First-principles data

PBEsol+DMFT gives MgRhNi₂C (space group P4/mmm) a calculated bandgap energy of 0.00 eV. PBEsol gives MgCd₂ZnTe₄ (space group R3m) a compression modulus of 41 GPa. LDA (VWN) predicts that LaCu2Al (space group P63/mmc) has an average DOS within approximately ±0.2 eV of the Fermi level of 0.858 states/eV per atom. HSE06 predicts that VRhZn (space group P4/nmm) (-1% biaxial strain in the (001) plane) (remark: without LO-TO splitting) has a maximum zone-center phonon frequency (no LO-TO splitting) of 376 cm⁻¹. r2SCAN+D3(BJ) predicts that Sn₂PtS₄Se₂ (space group C2/m) has a lattice parameter a of 13.06 Å, a unit-cell parameter b of 3.684 Å, a unit-cell parameter c of 8.853 Å, a calculated density of 5.815 g/cm3, an average nearest-neighbor distance ⟨dNN⟩ of 2.483 Å and a β (conventional cell) of 105.4 °. OFR2 predicts that Mo4GeC2Sb (space group P-6m2) has a formation energy from the elements of -0.05 eV per atom. PBEsol gives Zn3S2Te (space group I-4m2) (+3.6% biaxial strain in the (001) plane, other dimensions held) a strain energy per atom of 21.66 meV/atom and a mean in-plane normal stress in the tension-positive convention of 4.609 GPa. MS0 gives CoPdNi₂N (space group P4/mmm) (remark: not the ground state) an average DOS within approximately ±0.4 eV of the Fermi level of 0.626 states/eV per atom, a spin polarisation of the electronic states near the Fermi level of -18.17 % and a largest on-site spin moment of 1.731 Bohr magnetons. PET-OMat-S (machine-learned potential) gives Ca₂PtNi₃ (space group R3̄m) an elastic modulus C44 of 46.67 GPa, a Poisson's ratio (Voigt–Reuss–Hill average) of 0.297, a longitudinal wave velocity of the polycrystalline aggregate of 4.654 km s⁻¹, a vt (polycrystal) of 2.499 km s⁻¹ and a Debye temperature ΘD from the average sound velocity of 327.7 K. HSE06 gives SrCaPtCu (space group F-43m) a mean atomic volume of 24.0 Å3/atom. HISS gives Al₂Se₅ (space group I4/m) (+1% biaxial strain in the (001) plane) a calculated bandgap energy of 2.64 eV. SevenNet-0+D3(BJ) (machine-learned potential) predicts that copper metasilicate (CuSiO₃) (space group Pmma) (remark: not the ground state; without LO-TO splitting) has a maximum zone-center phonon frequency (no LO-TO splitting) of 907 cm⁻¹. LDA gives RhPdCu6 (space group P4/mmm) (remark: doubtful: it includes the strain energy of another functional's geometry) a formation energy from the elements of 0.00 eV per atom. HSE06 gives SrAlLaIn (space group P4mm) a mean atomic volume of 30.6 Å3/atom. WC gives AgCuCdSiSe₄ (space group I4̄) (+3.6% uniaxial strain along [110], other dimensions held) (remark: doubtful: the gap is so narrow that the bands may be crossed or inverted) a calculated bandgap energy of 0.14 eV. HISS predicts that thallium bismuth sulfide (TlBiS₂) (space group R3m) has a softest optical mode frequency at q = 0 (negative if unstable) of 34.06 cm⁻¹. PBEsol gives Ag₂B₂Se₃S (space group P1) a mean atomic volume of 20.4 Å3/atom. revTPSS gives Cs₂KMoF₆ (space group Fm3̄m) a mean atomic volume of 19.9 Å3/atom. LDA gives AgZnSn (space group P6₃mc) a mean atomic volume of 21.7 Å3/atom. PET-OMat-S (machine-learned potential) gives Na₂Ga₂Se₃Te (space group C2) (on the lattice of Ag2Ga2Se3Te) a softest optical mode frequency at q = 0 (negative if unstable) of 24.75 cm⁻¹. r2SCAN+rVV10 gives calcium indate (CaIn₂O₄) (space group Fd3̄m) (-1.2% biaxial strain in the (001) plane) a mean atomic volume of 14.1 Å3/atom. MACE-MPA-0 (machine-learned potential) predicts that GaSb₂O₄Br (space group P4/mmm) (remark: without LO-TO splitting) has a maximum zone-center phonon frequency (no LO-TO splitting) of 582 cm⁻¹. MS2 predicts that LiZrRhGe (space group F4̄3m) has a mean atomic volume of 14.9 Å3/atom. PET-OMat-S (machine-learned potential) predicts that indium arsenide (InAs) (space group Cmc2₁) has a highest Gamma-point phonon wavenumber of the calculated cell of 199.1 cm⁻¹.